DFT (PBEsol) predicts that HfGeO4 in I41/amd has a bulk modulus of 213 GPa. When HfGeO4 (I41/a) is measured, the bulk modulus is 242 GPa.